DFT-r2SCAN run on Sc3WC3 (Cmcm) finished: D(EF) with spin-orbit interaction = 0.54 per eV per atom, cohesive energy with SOC = 6.60 eV atom⁻¹
DFT-r2SCAN run on NiAs-type manganese antimonide finished: D(EF) with spin-orbit interaction = 0.39 per eV per atom
DFT-r2SCAN run on HfNb3S6 (P6322) finished: D(EF) with spin-orbit interaction = 0.38 per eV per atom, cohesive energy with SOC = 5.70 eV atom⁻¹
DFT-r2SCAN run on Ti4Ta2Zn3C3 (C2/c) finished: D(EF) with spin-orbit interaction = 0.43 per eV per atom, cohesive energy with SOC = 5.66 eV atom⁻¹
DFT-r2SCAN run on PuIn3 (Pm-3m) finished: D(EF) with spin-orbit interaction = 0.81 per eV per atom
DFT-r2SCAN run on HfMn2Ga4 (I4/mmm) finished: D(EF) with spin-orbit interaction = 0.37 per eV per atom
DFT-r2SCAN run on NiPdSb (P4/nmm) finished: D(EF) with spin-orbit interaction = 0.67 per eV per atom
DFT-r2SCAN run on EuHg2In (Fm-3m) finished: D(EF) with spin-orbit interaction = 0.54 per eV per atom